[r2SCAN+rVV10] Sn6SiO8 (F-43m): E_form = -1.72 eV atom⁻¹
[DFT-r2SCAN] H2Na7O12P3 (#7): E_form = -2.20 eV atom⁻¹
[r2SCAN+rVV10] AlInTe3 (#160): E_form = -0.43 eV atom⁻¹
[DFT-r2SCAN] SnNbSe2 (P63/mmc): E_form = -0.76 eV atom⁻¹
[r2SCAN+rVV10] Ag3CsRb2Sb2 (#166): E_form = -0.42 eV atom⁻¹
[DFT-r2SCAN] Y2O2(CN2) (P63/mmc): E_form = -2.40 eV atom⁻¹
[vdW-DF-cx] AgAuBr2 (#12): E_form = -0.13 eV atom⁻¹
[r2SCAN+rVV10] Cl2Se2Th (#12): E_form = -1.89 eV atom⁻¹